G₀W₀@r2SCAN gives Hf(CN2)2 [Pn-3m] an onset of fast impact ionization (II) by conduction electrons in one-shot GW of 9.4 eV, a G0W0 onset of fast hole-initiated impact ionisation of 16.4 eV, a G0W0 electron lifetime at 15 eV above the CBM of 1.75 fs and a one-shot GW band gap adopted for the impact-ionization rate calculation of 5.43 eV. G₀W₀@r2SCAN predicts that intermetallic Cs2Pt [#194] has an onset of fast impact ionization (II) by conduction electrons in one-shot GW of 4.3 eV, a one-shot GW band gap adopted for the impact-ionization rate calculation of 2.27 eV, a G0W0 onset of fast hole-initiated impact ionisation of 8.2 eV and a G0W0 electron lifetime at 15 eV above the CBM of 0.91 fs.